DFT results

* gas-phase reaction CH2CCHC(CH2)OH → CH2CCHC(CH2)O + H: a collision-limit estimate on PBE0-D3(BJ) with Lindemann falloff (remark: not checked against measurements) log10 of an upper bound on the rate constant in s⁻¹ at 300 °C, in 100 Pa of N2 -14.0
* gas-phase reaction H2 → 2 H: a collision-limit estimate on r2SCAN-D4//PBE0-D3(BJ) with Lindemann falloff (remark: not checked against measurements) log10 of an upper bound on the rate constant in s⁻¹ at 300 °C, in 100 Pa of N2 -31.3